Simulation summary

gas-phase dissociative electron attachment e⁻ + HfCp2Br → HfCp2 + Br⁻
functional: B2GP-PLYP-D3(BJ)//ωB97X-D3(BJ)
remark: not checked against measurements; a ground state's spin is unsure
thermochemical threshold energy at 0 K: 1.67 eV

gas-phase ion-pair formation e⁻ + GeMeBr3 → GeBr3⁻ + CH3⁺ + e⁻
functional: CCSD(T)//ωB97X-D3(BJ)
remark: not checked against measurements
thermochemical threshold energy at 0 K: 9.20 eV

the gas-phase dissociative ionization e⁻ + AlOCl2 → AlCl2 + O⁺ + 2 e⁻
functional: PBE0-D3(BJ)//ωB97X-D3(BJ)
remark: not checked against measurements
thermochemical threshold energy at 0 K: 18.24 eV

Ir(211): BHOC(CF3)(CHC(CF3)(O))* -> BOC(CF3)(CHC(CF3)(O))* + H*
functional: harmonic transition-state theory on RPBE//rev-vdW-DF2
log10 of the forward rate constant in s⁻¹ (200 °C): 10.5
log10 of the forward rate constant in s⁻¹ (300 °C): 11.1
log10 of the forward rate constant in s⁻¹ (400 °C): 11.4
log10 of the backward rate constant in s⁻¹ (300 °C, per site at unit coverages): 2.1